First-principles data

surface reaction AlH(CH3)2Cl* + RhCl2* ⟶ AlH(CH3)Cl* + Rh(CH3)Cl2* on the Al/Rh-terminated RhAl(110) slab by harmonic transition-state theory on r²SCAN+rVV10//rev-vdW-DF2 (remark: the same calculation in rev-vdW-DF2 missed its lab check on barriers; the barrier may be far too high, as the path may not begin at the reactant's lowest pose) → log10 of the backward rate constant in s⁻¹ (300 °C, per site at unit coverages) 3.9
the reaction Si2* → 2 Si* on Ni/Si-terminated NiSi(111) by harmonic transition-state theory on optB88-vdW//rev-vdW-DF2 (remark: the same calculation in rev-vdW-DF2 missed its lab check on barriers; the barrier may be far too high, as the path may not begin at the reactant's lowest pose) → log10 of the backward rate constant in s⁻¹ (300 °C, per site at unit coverages) 3.1
the reaction Al(CH3)Cl* → Al(CH3)* + Cl* on W(110) by harmonic transition-state theory on r²SCAN+rVV10//rev-vdW-DF2 (remark: the same calculation in rev-vdW-DF2 missed its lab check on barriers) → log10 of the backward rate constant in s⁻¹ (300 °C, per site at unit coverages) 8.7
loss of the cyclo-C(CH2CH2)CHCHCHCHCH ligand from Ru(cyclo-C(CH2CH2)CHCHCHCHCH)(CH2CHCHCH2)* to the Ru(10-15) surface, leaving Ru(CH2CHCHCH2)* by harmonic transition-state theory on r²SCAN+rVV10//rev-vdW-DF2 (remark: the same calculation in rev-vdW-DF2 missed its lab check on barriers; the barrier may be too low, as DFT didn't follow the whole path) → log10 of the backward rate constant in s⁻¹ (300 °C, per site at unit coverages) 6.1
reaction CH3C* → CH3* + C* on Sc/Si-terminated ScSi(010) (axes c < a < b) by harmonic transition-state theory on r²SCAN+rVV10//rev-vdW-DF2 (remark: the same calculation in rev-vdW-DF2 missed its lab check on barriers; the program warned about an electronic state) → log10 of the backward rate constant in s⁻¹ (300 °C, per site at unit coverages) 2.5
the reaction Al(CH3)3* + MoI4* → Al(CH3)3I* + MoI3* on Mo(110) by harmonic transition-state theory on r²SCAN+rVV10//rev-vdW-DF2 (remark: the same calculation in rev-vdW-DF2 missed its lab check on barriers; an adsorbate has partly split; a pose with a barely broken bond is lower; a bond is so stretched that an adsorbate may be little more than its pieces; close to its periodic image, so may depend on the cell's size; a lower minimum than the products' lies just after the saddle; only an estimate, as no saddle converged; a reactant or product has no intact minimum) → log10 of the backward rate constant in s⁻¹ (300 °C, per site at unit coverages) 13.1
the reaction SiI* → I* + Si* on Si-terminated hexagonal MoSi2(10-11) by harmonic transition-state theory on r²SCAN+rVV10//rev-vdW-DF2 (remark: the same calculation in rev-vdW-DF2 missed its lab check on barriers; the surface itself rearranges; the barrier may be too low, as DFT didn't follow the whole path) → log10 of the backward rate constant in s⁻¹ (300 °C, per site at unit coverages) 4.3
the reaction AlH(CH3)2I* + Cu* → AlH(CH3)I* + Cu(CH3)* on Al-terminated θ-CuAl2(001) by harmonic transition-state theory on optB88-vdW//rev-vdW-DF2 (remark: the same calculation in rev-vdW-DF2 missed its lab check on barriers; the saddle is only one stage's, and another may be higher; DFT didn't follow the whole path) → log10 of the backward rate constant in s⁻¹ (300 °C, per site at unit coverages) 6.7
surface reaction Ti(CH3)Br3* + H* → TiBr3* + CH4* on the Al-terminated Al3Ti(110) surface by harmonic transition-state theory on r²SCAN+rVV10//rev-vdW-DF2 (remark: the same calculation in rev-vdW-DF2 missed its lab check on barriers; may include the slab's own magnetism; the program warned about an electronic state) → log10 of the backward rate constant in s⁻¹ (300 °C, per site at unit coverages) -0.7
surface reaction AlHCl_ads → AlCl_ads + H_ads on CoAl(110), Al/Co termination by harmonic transition-state theory on RPBE//rev-vdW-DF2 → log10 of the backward rate constant in s⁻¹ (300 °C, per site at unit coverages) 11.7
the reaction TiI4* + H* → TiI3* + HI* on N/Ti-terminated TiN(100) by harmonic transition-state theory on r²SCAN+rVV10//rev-vdW-DF2 (remark: the same calculation in rev-vdW-DF2 missed its lab check on barriers; a lower path, on which other bonds change too, may exist; DFT didn't follow the whole path) → log10 of the backward rate constant in s⁻¹ (300 °C, per site at unit coverages) 8.7
surface reaction Si3H8* + I* → SiH3SiH2SiH2* + HI* on the Si-terminated TaSi2(10-12) surface by harmonic transition-state theory on rev-vdW-DF2 (remark: this method missed its lab check on barriers; only an estimate, as no saddle converged) → log10 of the backward rate constant in s⁻¹ (300 °C, per site at unit coverages) 9.9